Formula  Symmetry  System  Functional  Remark  Result
monoclinic yttrium scandium copper telluride YScCu2Te4  P2/m  -  HSE06 hybrid DFT  -  absorption edge at α = 10 μm⁻¹ 1.839 eV; R at 589 nm 39.17 %; n at 589 nm 4.054; 589 nm extinction coefficient 1.056; n at 193 nm 2.022; 193 nm extinction coefficient 1.842
monoclinic Hf2CN  C2/m  -  N12  -  R at 589 nm 35.35 %; n at 589 nm 1.238; 589 nm extinction coefficient 1.628; n at 193 nm 2.505; 193 nm extinction coefficient 1.987
rhombohedral Al3B4N6As  R3m  -  HSE06 hybrid DFT  doubtful: it includes the strain energy of another functional's geometry  ΔH_f -0.78 eV per atom
TaNbRh6  P4/mmm  -  PET-OMAD-S (machine-learned potential)  -  bulk modulus 259 GPa
tetragonal yttrium cobalt arsenide Y2Co5As2  P4/mmm  -  MS-PBEl  -  density of electronic states g(E) within roughly 0.2 eV on either side of the Fermi level 0.468 states/eV per atom; near-E_F spin polarization 14.15 %; largest local magnetic moment (spin contribution) 1.444 μ_B
KHF2  P63/mmc  -  r2SCAN meta-GGA  -  calculated lowest direct bandgap 7.388 eV
orthorhombic ordered FeCo2Si1.5Ge0.5  Pmm2  -  TM  -  total magnetic moment per atom 0.46 Bohr magnetons per atom
orthorhombic Pt3AgCu2Al2 intermetallic  Pmmm  -  DFT (PBEsol)  -  calculated bandgap 0.00 eV
rhombohedral COS  R3m  -  DD-r2SCANH  -  calculated bandgap 8.63 eV
trigonal CoNiCu intermetallic  P3m1  P = 4 GPa  DFT-LDA  -  calculated bandgap 0.00 eV
trigonal ordered Ga0.5Al0.5P0.25As0.75  P3m1  +2% strain applied along the [0001] axis  HSE06 hybrid DFT  -  mean atomic volume 22.6 A^3/atom
NaLiGeTeO6  R3  -2% biaxial strain in the (0001) plane  PET-MAD-S 1.6 (machine-learned potential)  -  E(ε) − E(0) 10.31 meV/atom; mean biaxial stress (tension positive) -7.336 GPa
Mg3Y2LuN3O3  C2/m  on the lattice of Mg3LuSc2N3O3  SevenNet-0 (machine-learned potential)  -  bulk modulus 219 GPa
trigonal InGa2N2Sb  P3m1  -  HSE06 hybrid DFT  -  calculated bandgap 0.00 eV
LaV2B2  I4/mmm  -  OFR2  -  density of electronic states g(E) within roughly 0.2 eV on either side of the Fermi level 0.813 states/eV per atom
monoclinic ordered ZrSe1.25S0.75  Pm  -  r2SCAN+rVV10  -  ΔH_f -1.68 eV per atom
tetragonal Al5N2P2Sb  I-4m2  -  DFT (PBEsol)  -  mean atomic volume 16.9 A^3/atom
trigonal HfNbCS  P3m1  -  DFT-LDA  doubtful: it includes the strain energy of another functional's geometry  total energy with respect to the P-6m2-ordered phase 7.635 meV/atom
VInSbF6  P3  spins parallel  rev-vdW-DF2  -  calculated bandgap 0.69 eV
orthorhombic PtCu intermetallic  Pmmn  -  r2SCAN meta-GGA  -  mean atomic volume 13.8 A^3/atom
InAu2Sb  P21/m  P21/m order with 40% unlike pairs  DFT (PBEsol)  -  mean atomic volume 21.4 A^3/atom
monoclinic NiAgCu6 intermetallic  P2/m  -  r2SCAN+rVV10  -  density of electronic states g(E) within roughly 0.2 eV on either side of the Fermi level 0.347 states/eV per atom
La2CoPtGa4Al8  I4/mmm  -  r2SCAN+rVV10  -  density of electronic states g(E) within roughly 0.4 eV on either side of the Fermi level 0.257 states/eV per atom
tetragonal sodium magnesium aluminum selenide NaMg2AlSe4  I-42m  -  DFT (PBEsol)  without LO-TO splitting  ω_max(Γ) 359 cm^-1